1. zinc-blende SiC, Siᵢ, ground-state configuration in each charge state: HSE06 hybrid DFT (remark: not checked against measurements) V_rel (q = +4, E_F = VBM) 9.4 Å^3, Ω_rel for q = +4 with E_F at the conduction-band minimum 7.8 Å^3, strain derivative of the defect formation energy, dE_f/dε, for biaxial tension in the (001) plane, q = +4, E_F at the VBM -181 meV/%, formation energy strain slope, uniaxial tension ∥ [110], q = +4, E_F − E_VBM = 0 -96 meV/%
2. a free-standing (100) film of 8 cation layers cut from tetragonal (P42/nmc) ZrO2, indexed on a 3.6 × 3.6 × 5.2 Å cell, with 3 HCl taken up on each face per 37 Å² cell: r2SCAN on r2SCAN+rVV10 geometries (remark: not checked against measurements) surface formation energy (mean of both faces, relative to the crystal and free HCl at 0 K) -0.32 J/m^2, energy above the monoclinic bulk (space group P21/c), with HCl referenced to the free molecule at 0 K -13.7 meV per cation, energy of the parent bulk crystal relative to the bulk monoclinic (P21/c) phase 79.8 meV per cation
3. gaseous Zr(NHMe)4: PBE0-D3(BJ) shortest center-to-ligand Zr-N distance 2.043 Å, longest Zr-N bond length, centre to ligand 2.054 Å, central Zr atomic charge from intrinsic atomic orbitals 1.44 e, Bader charge of the central Zr atom 2.43 e
4. Mo on Ru's site in amorphous Ru70Ta30, mean over sites: r2SCAN meta-GGA (remark: not checked against measurements; a learned potential made the glass; some hops differ from the host atom's; sites were chosen for an easy hop of the host's atom) binding energy with an adjacent ruthenium vacancy, positive when binding is favorable 0.15 eV
5. F⁺ fragment ion production via e⁻ + BrF₅ → BrF₄ + F⁺ + 2e⁻ in the gas phase: CCSD(T)//ωB97X-D3(BJ) (remark: not checked against measurements) thermochemical threshold at 0 K 19.84 eV
6. a-In-Ga-O (cation ratio In:Ga = 1:1), O atom (bonded to 3 In; to 4 In without the defect; 3.74 Å from the defect) at interstitial H (charge +1; as a hydroxyl; nearest metals In at 2.7 Å, In at 2.7 Å, In at 2.9 Å, Ga at 2.9 Å and In at 3.0 Å): LAK on r2SCAN geometries (remark: such values missed their lab check; a learned potential made the glass) ¹⁷O NMR quadrupolar coupling parameter C_Q 2.19 MHz
7. Cl on O's site in amorphous In-Zn oxide (In:Zn = 1:2), at an O site originally bonded to Zn at 1.88 Å, In at 2.03 Å, In at 2.05 Å: r2SCAN meta-GGA (remark: a learned potential made the glass; not checked against measurements; one site in one model; includes a lasting rearrangement of the glass) incorporation energy of ½Cl₂ into the O vacancy (initial charge 0, final charge +1, Fermi energy at the CBM, negative if exothermic) -1.85 eV, incorporation energy of ½Cl₂ into the O vacancy (initial charge +2, final charge +1, Fermi energy at the CBM, negative if exothermic) -2.50 eV
8. H_i defect in amorphous In-Ga-Zn oxide, cation ratio In:Ga:Zn = 2:2:1, simulation cell of 168 atoms, sample ID 2: HSE06 (relaxed in HSE06) (remark: a learned potential made the glass; not checked against measurements; the RPA puts such levels lower in energy) level depth E_C − ε(+1/-1) with each charge at its own most stable site (charge -1 limited to the hydride form) -0.74 eV, defect level +1/-1 below E_C (positive = below the CBM), with each charge state at its minimum-energy site -0.58 eV
9. amorphous SiO_x (x = 1.5) in a supercell of composition Si₄₄O₆₆, reaction Si-Si + H2O → Si-OH + H-Si of one molecule with one Si-Si bond, 2 typical bonds, averaged: rev-vdW-DF2 on r2SCAN+rVV10 geometries (remark: barely checked against measurements; the glass is a bond-switching model; probably about 0.2 eV too low, to judge by coupled cluster on molecules; many such bonds gave no path) ΔE‡ (relative to the separated gas molecule and glass) 1.89 eV, barrier to reaction from the molecule's energetically most favourable state beside the bond 2.32 eV
10. substrate-free Hf₀.₅Zr₀.₅O₂ film 6 cation layers thick, cut parallel to the (100) plane of the antipolar Pbca crystal, indexed with a = 10.0 Å, b = 5.2 Å, c = 5.1 Å, alternating Hf/Zr planes, (2×1) surface cell, unpassivated: r2SCAN+rVV10 (remark: not checked against measurements) d_1,2 (cation layers numbered from the surface, mean of both surfaces) 2.435 Å, d_2,3 (cation layers numbered from the surface, mean of both surfaces) 2.683 Å, d_3,4 (cation layers numbered from the surface, mean of both surfaces) 2.329 Å
11. AlH(CH₂)(CH₃) + CH₄ abstraction channel of the gas-phase AlH(CH₃)₂ + CH₃ reaction: ωB97M-V//ωB97X-D3(BJ) H(products) − H(reactants) at 298 K -28.3 kJ/mol, reaction Gibbs free energy (T = 100 °C, p = 1 bar) -24.0 kJ/mol, reaction Gibbs free energy (T = 200 °C, p = 1 bar) -23.1 kJ/mol, reaction Gibbs free energy (T = 300 °C, p = 1 bar) -22.1 kJ/mol, reaction Gibbs free energy (T = 400 °C, p = 1 bar) -21.2 kJ/mol
12. low-density a-InGaZnO₄ (ρ = 5.24 g/cm³), O atom (bonded to 2 In and 1 Zn; 3.45 Å from the defect) at an O vacancy holding one H (charge -1; as H on metal; the missing O was bonded to 1 In, 1 Ga and 1 Zn; nearest metals In at 1.5 Å, Ga at 1.7 Å, Zn at 1.9 Å, Zn at 3.4 Å and Zn at 3.4 Å): r2SCAN meta-GGA (remark: such values missed their lab check; a learned potential made the glass; metals trap two of the electrons, and in HSE06 such forms are almost never as stable as charge +1; the sign means little, as η is near 1) ¹⁷O NMR quadrupolar coupling parameter C_Q 5.27 MHz, electric-field-gradient (EFG) asymmetry η 0.93
13. a-SiO₂ with a surface OH coverage of 4.1 per nm², (1-ethyl-1,4-cyclohexadiene)(ethylbenzene)ruthenium adsorbed on a full inhibitor layer of trimethoxy(propyl)silane (bound by Si(nPr)(OMe)3 + H* → SiC5H13O2* + CH4O; 2.8 per nm²), less one molecule per cell,, at a gas pressure of 10 Pa, in a 1.45 nm² simulation cell: transition-state theory on optB88-vdW//r2SCAN+rVV10 (remark: not checked against measurements; one patch of a glass that a learned potential made; the slab has a lower form; with estimated vibrations) log10 θ_mol,eq (fractional, non-reactive) at 250 °C -3.2
14. atomic N adsorbed on chlorinated monoclinic HfO2(-111), with 2.3 terminal Cl and 6.9 bridging Cl per nm², coverage of 0.76 × 10¹⁴ cm⁻²: ωB97M-V//r2SCAN+rVV10 (remark: not checked against measurements; at best metastable, as a reacted form is lower in r2SCAN+rVV10) adsorption energy, negative when adsorption is favourable -0.69 eV, adsorption energy relative to ½ N₂ 4.32 eV
15. gas-phase reaction NCCHO → HCN + CO: PBE0-D3(BJ) (remark: the same calculation in ωB97M-V missed its lab check on main-group barriers) ΔH‡(298 K), single step 275.1 kJ/mol, entropy of activation at 298 K and 1 bar for a single step 22 J/(mol K)
16. bixbyite In2O3 (space group Ia-3), Mo on In's site, on the In site with 6 O neighbours at a mean 2.19 Å, net spin 0 μB at charge +3 and 1 μB at charge +2: HSE06 hybrid DFT offset ΔQ of the potential energy curve minima for charge states +3 and +2 1.85 amu^½ Å, largest atom displacement on changing charge state, +3/+2 0.10 Å
17. interstitial H near the interfaces of HfO₂ on an interfacial SiO₂ layer on Si(110), 5.2 Å into the amorphous HfO2 from interface 3, the second interface of SiO2 with HfO2, bonded to 1 O at charge +1, bonded to 2 Hf at charge -1, Fermi level at the VBM of Si, against H2 molecules: HISS (remark: one site in one model; its depth differs with its charge; not checked against measurements) ΔE_f, charge state -1 0.95 eV
18. ZB GaAs, Re_Ga: DD-RSH-CAM (remark: a charge may not be stable) lowest value of q among the stable charge states -1 e
19. gas-phase ion-pair formation e⁻ + SiF3(hfac) → SiF2(hfac)⁺ + F⁻ + e⁻, hfac: hexafluoroacetylacetonato: ωB97M-V//ωB97X-D3(BJ) (remark: not checked against measurements) thermochemical threshold at 0 K 9.10 eV
20. clean Si-Co-Si trilayer-terminated CoSi₂(111), surface Si atom (bonded to 3 Co, and to N of the adsorbate; 0.2 Å above the adsorbate-free surface's top heavy atom) beside intact adsorbed SiH2(NHtBu)2, coverage 0.91 × 10¹⁴ cm⁻²: r2SCAN+rVV10 (remark: at best metastable, as a reacted form is lower) shortest Si–Co bond length 2.29 Å, max. Si-Co bond distance 2.33 Å, r(Si_surf–N_ads) 2.11 Å
21. gaseous RuOBr3⁺, triplet, cation of: tribromooxoruthenium: ωB97X-D3(BJ) zero-point energy correction 0.174 eV, lowest harmonic frequency 80 1/cm, highest harmonic vibrational frequency 1064 1/cm
22. thermal atomic layer deposition of RhSi from RhCl₃ and then Si₂H₆ on the silicon-terminated RhSi(011) surface (MnP structure, b < a < c), doses: 10 Pa for 2 s then 100 Pa for 10 s, with 5 s purges: a mean-field microkinetic model on rev-vdW-DF2 (worse than guessing on published processes) (remark: this model missed its lab check; growth from the precursor alone may be false; some by-products' volatility is assumed; saturation is unsure, as dense layers rebuild the surface; rests on which adsorbates are assumed to crowd each other; by-products leave only because the model's crowding weakens their binding; a dose's limit may be the assumed depth at some temperatures; near this end, growth may be false, as a reactant would probably just condense) lower limit of the ALD temperature window (scanned from 50 to 400 °C) 100 °C, upper temperature limit of the ALD window (scanned from 50 to 400 °C) 150 °C
23. H/Si(001)-(2×1) (fully covered apart from the reacting sites), gain peak (mostly the symmetric B-H stretch of BH2 bonded to Ge and Si) in the infrared difference spectrum (after less before, reacting groups only, field normal to the surface, 20 cm-1 line width) of the step BH3(g) → BH2* + H* (at the two atoms of one dimer (bare Si and bare Ge)), simulation cell of 2.4 nm²: r2SCAN+rVV10 (remark: the product may have lower forms) harmonic vibrational frequency 2473 1/cm
24. the gas-phase dissociation Zr(NEtMe)4⁻ → Zr(NEtMe)3⁻ + NEtMe: ωB97M-V//ωB97X-D3(BJ) (remark: not checked against measurements; more diffuse functions might bind the anion more; the ion is at best metastable) dissociation energy D_0 3.42 eV
25. amorphous Ga-Zn oxide (Ga:Zn = 1:2), Zn atom (bonded to 4 O and 1 H; to 4 O without the defect; 1.68 Å from the defect) at an O vacancy holding two H (charge 0; as two H on metals; the missing O was bonded to 2 Ga and 1 Zn; nearest metals Ga at 1.8 Å, Zn at 2.0 Å, Zn at 2.5 Å, Zn at 2.6 Å and Zn at 3.5 Å): r2SCAN meta-GGA (remark: not checked against measurements; a learned potential made the glass; includes a lasting rearrangement of the glass; with the core hole its sign may differ) Zn 1s binding energy shift without final-state effects, relative to the Zn average in the defect-free film 0.47 eV, initial-state zinc 1s core-electron binding energy minus that of the same atom without the defect 0.29 eV
26. surface reaction cyclo[CH₂CHCHCHCHCH](ads) → CH₂CHCHCHCHCH(ads) on Cu(111): rev-vdW-DF2 (remark: this method missed its lab check) forward activation barrier from the adsorbed reactant 1.76 eV
27. reaction MoH2Cp2* + H* → MoH2(Cp)* + CpH* on Mo(321): r2SCAN+rVV10//rev-vdW-DF2 (remark: the same calculation in rev-vdW-DF2 missed its lab check; only an estimate, as no saddle converged) energy barrier measured from the isolated adsorbed reactants 1.79 eV
28. F⁻ attack on Si(OH)₃-CH₂SiH₃ (a cluster representing SiC or SiCO) with Si–C cleavage in water, associative attack at 1 molar etchant, with 6 more water molecules included explicitly: PBE0-D3(BJ)/SMD//B3LYP-D4 (remark: this method missed its lab check; the change with temperature is unreliable) lg(k/s⁻¹) per bond from Eyring theory at 80 °C and c(etchant) = 1 mol/L -7.6
29. SiF₃N(CH₃)₂* → N(CH₃)₂* + SiF₃* on Si-terminated IrSi(011) (b < a < c): rev-vdW-DF2 N–Si distance in the transition state, breaking bond 1.88 Å, modulus of the imaginary harmonic frequency of the transition structure on a rigid slab 66 1/cm, Bader charge on the adsorbate in the transition state (net) -0.29 e, zero-point energy correction to the forward activation energy -0.01 eV
30. the aqueous cleavage of the Zn-O bond of Zn(OH)(H2O)2-OSn(OH)3 (a cluster model of an oxide of In, Ga, Zn or Sn, such as IGZO or ITO) by acid hydrolysis with H3O⁺, 3 further explicit waters, etchant at 1 mol/L, hydrolysis: ωB97M-V/SMD//B3LYP-D4 (remark: this method missed its lab check; includes the metal's uptake of water; the metal may hold too few waters; forms with a further bridge, which can be much lower, were left out) transition-state electronic energy for Zn–O bond cleavage relative to separated reactants -183.5 kJ/mol, ΔE_elec of the product complex vs. separated reactants -185.8 kJ/mol
31. Rh(111) with adsorbed CH₃C(CH₃)OH: rev-vdW-DF2 shortest adsorbate-to-substrate C–Rh bond distance 2.10 Å, shortest adsorbate-to-substrate O–Rh bond distance 2.23 Å, C-C bond length of the adsorbed species 1.52 Å, C–O bond length in the adsorbate 1.48 Å
32. transition state of the gas-phase reaction HfCl4 + cyclo[NHSiH2NHSiH2] → Hf(cyclo[NSiH2NHSiH2])Cl3 + HCl, singlet path; second reactant: a molecular model of a silazane ring of two Si; surface modeled: silicon nitride: ωB97X-D3(BJ) magnitude of ν_imag 143 1/cm, total Hirshfeld charge of the reactant 1 fragment -0.02 e